First-principles data

1. InScTe3 (#36): r2SCAN magnetic moment 0.0 μB per atom
2. Sr3K2Br8 (#12): r²SCAN+rVV10 magnetic moment 0.0 μB per atom
3. Zr4HfC4 (#87): r2SCAN magnetic moment 0.0 μB per atom
4. Ru3Ta (#187): r2SCAN magnetic moment 0.0 μB per atom
5. AlNaK2O3 (#67): r2SCAN magnetic moment 0.0 μB per atom
6. PbMn2O6 (P-31m): r²SCAN+U magnetic moment 0.0 μB per atom
7. Ca5Bi2Te2S6 (P-3m1): r²SCAN+rVV10 magnetic moment 0.0 μB per atom
8. NiPSe3 (C2/m): r²SCAN+rVV10 magnetic moment 0.0 μB per atom
9. AlMn6ScGe5 (#187): r2SCAN magnetic moment 0.0 μB per atom
10. chalcopyrite-type CuPN2: r²SCANh magnetic moment 0.0 μB per atom
11. Sc6GeS4 (#63): r2SCAN magnetic moment 0.0 μB per atom
12. KNa2PS4 (I-42m): r2SCAN magnetic moment 0.0 μB per atom
13. PaMn3O6 (#1): r2SCAN (remark: the magnetic order is undecided) magnetic moment 0.6 μB per atom
14. famatinite Cu3SbS4 (I-42m): HSE06 magnetic moment 0.0 μB per atom
15. CdGa4As4S (R3m): HSE06+D3 magnetic moment 0.0 μB per atom
16. W3HfN4 (#221): r2SCAN magnetic moment 0.0 μB per atom
17. TeSe (#1): optB86b-vdW magnetic moment 0.0 μB per atom
18. Ta5N6 (#193): r2SCAN magnetic moment 0.0 μB per atom
19. AlTi2O5 (Cmcm): r²SCAN+U (remark: the magnetic order is undecided) magnetic moment 0.1 μB per atom
20. Ni4Zr3Si4 (#71): r2SCAN magnetic moment 0.0 μB per atom
21. BaAl2O7B2 (#155): r2SCAN magnetic moment 0.0 μB per atom
22. elpasolite dipotassium sodium hexafluoroaluminate: r2SCAN magnetic moment 0.0 μB per atom
23. GaNi2LiO4 (#65): r²SCAN+U magnetic moment 0.0 μB per atom
24. NiCoTb3 (#12): r2SCAN (remark: 4f moments left out) magnetic moment 0.0 μB per atom